Computed values

Q: What does r2SCAN+SOC give for AgMgBi (C2/m, #12)?
A: The density of states N(E) averaged over approximately E$_F$ ± 0.2 eV is 0.086 states/eV per atom.

Task: estimate the DFT-LDA result for Ca2Si (Fm-3m) (+1.5% uniaxial strain along [001]).
Answer: V/N 29.0 A^3/atom

Task: estimate the PBEsol+D3(BJ) result for CaZn2SSe2 (I-4m2).
Answer: computed band gap E$_g$ 1.60 eV

Task: estimate the vdW-DF-cx result for ScNbRu$_4$ (F$\bar{4}$3m, #216).
Answer: heat of formation -0.15 eV/atom

Q: What does PBEsol+D3 give for CsSnH$_2$Br (Cm, #8)?
A: The electron effective mass m* is 0.45 mₑ.

Q: What does SevenNet-l3i5 (machine-learned potential) give for MgPbF$_6$ (R$\bar{3}$, #148)?
A: The heat of formation is -2.58 eV/atom.

Task: estimate the DFT (PBEsol) result for TaTiNb4Si4 (P4/m).
Answer: density of states N(E) averaged over approximately E$_F$ ± 0.4 eV 0.517 states/eV per atom, polycrystalline shear modulus in the Voigt-Reuss-Hill approximation 130.5 GPa, E$_{VRH}$ 322.2 GPa, largest normal-mode wavenumber at the simulation cell's Brillouin-zone center 481.6 cm⁻¹, enthalpy of mixing ΔH$_{mix}$ from the P4/mbm end members TiNb$_2$Si$_2$ and TaNb$_2$Si$_2$ -2.519 meV/atom and ν$_H$ 0.235

Q: What does PET-OMAD-S (machine-learned potential) give for ordered Cs₁.₅Rb₀.₅LiP (Pm) (uniaxially strained by +3% along [100])?
A: The V/N is 33.2 A^3/atom.